the gas-phase oxidative addition of CH3CH2I to Mo(CO)5 to form Mo(C2H5)I(CO)5 was studied in transition-state theory with Eckart tunneling on PW6B95-D3(BJ)//ωB97X-D3(BJ) (remark: the same calculation in ωB97M-V missed its lab check on rates; may be far slower at low pressure; backside and radical paths weren't searched), where its log10 of the high-pressure-limit rate constant (cm³ molecule⁻¹ s⁻¹) at 100 °C equals -22.5, its log10 of the high-pressure-limit rate constant (cm³ molecule⁻¹ s⁻¹) at 200 °C equals -20.9, its log10 of the high-pressure-limit rate constant (cm³ molecule⁻¹ s⁻¹) at 300 °C equals -19.8 and its log10 of the high-pressure-limit rate constant (cm³ molecule⁻¹ s⁻¹) at 400 °C equals -19.0.

Within transition-state theory with Eckart tunneling on PBE0-D3(BJ)//ωB97X-D3(BJ), the gas-phase ligand exchange BCl3 + Si2H6 → BHCl2 + SiH3SiH2Cl (remark: not checked against measurements) is found to have a log10 of the high-pressure-limit rate constant (cm³ molecule⁻¹ s⁻¹) at 100 °C of -26.0, a log10 of the high-pressure-limit rate constant (cm³ molecule⁻¹ s⁻¹) at 200 °C of -23.4, a log10 of the high-pressure-limit rate constant (cm³ molecule⁻¹ s⁻¹) at 300 °C of -21.7 and a log10 of the high-pressure-limit rate constant (cm³ molecule⁻¹ s⁻¹) at 400 °C of -20.5.

the gas-phase ligand exchange Cu(dmap)2 + AlH3 → CuH(dmap) + AlH2(dmap) (dmap: 1-dimethylamino-2-propoxide) was studied in transition-state theory with Eckart tunneling on r2SCAN-D4//ωB97X-D3(BJ) (remark: not checked against measurements; in ωB97M-V at 300 °C it's limited by collisions, so only an upper bound; overstated, as the saddle lies below the reactants; the pair may be trapped as a complex), where its log10 of the high-pressure-limit rate constant (cm³ molecule⁻¹ s⁻¹) at 100 °C equals -9.4, its log10 of the high-pressure-limit rate constant (cm³ molecule⁻¹ s⁻¹) at 200 °C equals -9.3, its log10 of the high-pressure-limit rate constant (cm³ molecule⁻¹ s⁻¹) at 300 °C equals -9.3 and its log10 of the high-pressure-limit rate constant (cm³ molecule⁻¹ s⁻¹) at 400 °C equals -9.2.

the gas-phase abstraction Rh(MeCp)(chd) + H → Rh(cyclo[C(CH2)CHCHCHCH])(chd) + H2 (chd: 1,3-cyclohexadiene) was studied in transition-state theory with Eckart tunneling on PW6B95-D3(BJ)//ωB97X-D3(BJ) (remark: not checked against measurements), where its log10 of the high-pressure-limit rate constant (cm³ molecule⁻¹ s⁻¹) at 100 °C equals -13.3, its log10 of the high-pressure-limit rate constant (cm³ molecule⁻¹ s⁻¹) at 200 °C equals -12.9, its log10 of the high-pressure-limit rate constant (cm³ molecule⁻¹ s⁻¹) at 300 °C equals -12.6 and its log10 of the high-pressure-limit rate constant (cm³ molecule⁻¹ s⁻¹) at 400 °C equals -12.4.

the gas-phase abstraction Rh(acac)(cod) + H → Rh(CH3C(O)CHC(CH2)O)(cod) + H2 (acac: acetylacetonate, cod: 1,5-cyclooctadiene) was studied in transition-state theory with Eckart tunneling on PW6B95-D3(BJ)//ωB97X-D3(BJ) (remark: not checked against measurements), where its log10 of the high-pressure-limit rate constant (cm³ molecule⁻¹ s⁻¹) at 100 °C equals -13.3, its log10 of the high-pressure-limit rate constant (cm³ molecule⁻¹ s⁻¹) at 200 °C equals -12.8, its log10 of the high-pressure-limit rate constant (cm³ molecule⁻¹ s⁻¹) at 300 °C equals -12.4 and its log10 of the high-pressure-limit rate constant (cm³ molecule⁻¹ s⁻¹) at 400 °C equals -12.1.

Within transition-state theory with Eckart tunneling on PW6B95-D3(BJ)//ωB97X-D3(BJ), the gas-phase reaction HfCp2Cl2 + B(OH)(OSiH3)2 → Hf(OB(OSiH3)2)Cp2Cl + HCl (second reactant: a molecular model of boron's hydroxyl; surface modeled: silica) (remark: not checked against measurements) is found to have a log10 of the high-pressure-limit rate constant (cm³ molecule⁻¹ s⁻¹) at 100 °C of -20.1, a log10 of the high-pressure-limit rate constant (cm³ molecule⁻¹ s⁻¹) at 200 °C of -19.5, a log10 of the high-pressure-limit rate constant (cm³ molecule⁻¹ s⁻¹) at 300 °C of -19.0 and a log10 of the high-pressure-limit rate constant (cm³ molecule⁻¹ s⁻¹) at 400 °C of -18.7.

Within transition-state theory with Eckart tunneling on PBE0-D3(BJ)//ωB97X-D3(BJ), the protolytic cleavage of a ligand from TaF5 by CH3CH(CH3)OH yielding Ta(CH3CH(CH3)O)F4 and HF in the gas phase (remark: the same calculation in ωB97M-V missed its lab check on rates; overstated, as the saddle lies below the reactants) is found to have a log10 of the high-pressure-limit rate constant (cm³ molecule⁻¹ s⁻¹) at 100 °C of -13.3, a log10 of the high-pressure-limit rate constant (cm³ molecule⁻¹ s⁻¹) at 200 °C of -13.7, a log10 of the high-pressure-limit rate constant (cm³ molecule⁻¹ s⁻¹) at 300 °C of -13.9 and a log10 of the high-pressure-limit rate constant (cm³ molecule⁻¹ s⁻¹) at 400 °C of -14.1.

the gas-phase ligand-exchange reaction SiF4 + Al(CH3)2Cl → SiClF3 + Al(CH3)2F was studied in transition-state theory with Eckart tunneling on ωB97M-V//ωB97X-D3(BJ) (remark: not checked against measurements), where its log10 of the high-pressure-limit rate constant (cm³ molecule⁻¹ s⁻¹) at 100 °C equals -17.7, its log10 of the high-pressure-limit rate constant (cm³ molecule⁻¹ s⁻¹) at 200 °C equals -17.1, its log10 of the high-pressure-limit rate constant (cm³ molecule⁻¹ s⁻¹) at 300 °C equals -16.6 and its log10 of the high-pressure-limit rate constant (cm³ molecule⁻¹ s⁻¹) at 400 °C equals -16.3.